We ran r²SCAN on Cr5S4 [I4/m] (remark: not the ground state; doubtful) and found that its atomic volume is 17.7 Å³/atom.